Computed values

Formula	System	Theory	Remark	Result
an In vacancy near the interface of Al2O3 on As-terminated In0.5Ga0.5As(001)	5.4 Å into the In0.5Ga0.5As from interface 2, the lower As-terminated (001) face of In0.5Ga0.5As against Al2O3, at a site bonded to 4 As, Fermi level at the VBM of In0.5Ga0.5As, against tetragonal In	HSE06	one site in one model; a hybrid's energy for a metal is a doubtful reference; not checked against measurements	formation energy for a defect charge of 0 2.93 eV; formation energy for a defect charge of -1 3.02 eV; formation energy for a defect charge of -2 4.10 eV; formation energy for a defect charge of -3 4.83 eV
vacant Si site near the boundary between SiO<sub>2</sub> and a Si(111) substrate	0.7 Å into the Si from interface 2, at a site bonded to 1 O + 3 Si, Fermi level at the VBM of Si, against Si	r2SCAN	one site in one model; a lower electronic state wasn't relaxed; a nearby site is lower; a lower state of another sort isn't counted; the defect moves or rebonds away from this site; not checked against measurements	formation energy for a defect charge of +2 4.59 eV
C<sub>6</sub>H<sub>6</sub>-precovered Mo(110) (1.7 C<sub>6</sub>H<sub>6</sub> per nm²) with adsorbed OH	surface cell area 1.75 nm²	rev-vdW-DF2	this method missed its lab check on clean surfaces	ΔE<sub>f</sub> [H<sub>2</sub>O(g)/H<sub>2</sub>(g) reference] -1.29 eV
interstitial F in amorphous In-Ga-Zn oxide (In:Ga:Zn = 5:1:6)	at a site where it rests at charge -1 as a fluoride ion, with F bonded to Zn at 1.95 Å, Zn at 1.97 Å, Fermi level at the conduction band minimum, against ½F2	DD-PBE0	a learned potential made the glass; not checked against measurements; one site in one model; includes a lasting rearrangement of the glass	energy of formation for charge state -1 -3.18 eV